{"compound": "TiVCoAl", "space_group": "F-43m", "method": "GGA-PBEsol", "remark": "without LO-TO splitting", "highest-frequency Γ mode without LO–TO splitting [cm^-1]": 348}
{"compound": "Nb4InC2P", "space_group": "P-6m2", "method": "GGA-PBEsol", "remark": "without LO-TO splitting", "highest-frequency Γ mode without LO–TO splitting [cm^-1]": 635}
{"compound": "TiRhAs", "space_group": "P-62m", "method": "PET-OMAD-S (machine-learned potential)", "remark": "without LO-TO splitting", "highest-frequency Γ mode without LO–TO splitting [cm^-1]": 278}
{"compound": "Hf2TiS5Se", "space_group": "Cm", "method": "PET-OMat-S+D3(BJ) (machine-learned potential)", "remark": "without LO-TO splitting", "highest-frequency Γ mode without LO–TO splitting [cm^-1]": 340}
{"compound": "ScZr2In3", "space_group": "Cmmm", "method": "GGA-PBEsol", "remark": "without LO-TO splitting", "highest-frequency Γ mode without LO–TO splitting [cm^-1]": 221}
{"compound": "Ca4BiTe2I", "space_group": "I4/mmm", "method": "GGA-PBEsol", "remark": "without LO-TO splitting", "highest-frequency Γ mode without LO–TO splitting [cm^-1]": 176}
{"compound": "TaNb3Ru4", "space_group": "P4/mmm", "method": "GGA-PBEsol", "remark": "without LO-TO splitting", "highest-frequency Γ mode without LO–TO splitting [cm^-1]": 218}
{"compound": "Ti2Mo2Rh", "space_group": "I4/mmm", "method": "PET-OMat-S (machine-learned potential)", "remark": "without LO-TO splitting", "highest-frequency Γ mode without LO–TO splitting [cm^-1]": 309}
{"compound": "Sc4Pd2AgIn", "space_group": "R-3m", "method": "SevenNet-l3i5 (machine-learned potential)", "remark": "without LO-TO splitting", "highest-frequency Γ mode without LO–TO splitting [cm^-1]": 216}
{"compound": "Sc2HfIn", "space_group": "P4/mmm", "method": "PET-OMat-S (machine-learned potential)", "remark": "without LO-TO splitting", "highest-frequency Γ mode without LO–TO splitting [cm^-1]": 196}
{"compound": "Sc2Cu2Zn3", "space_group": "C2/m", "method": "PET-OMat-S (machine-learned potential)", "remark": "without LO-TO splitting", "highest-frequency Γ mode without LO–TO splitting [cm^-1]": 232}
{"compound": "CsScS2", "space_group": "P6_3/mmc", "method": "GGA-PBEsol", "remark": "without LO-TO splitting", "highest-frequency Γ mode without LO–TO splitting [cm^-1]": 356}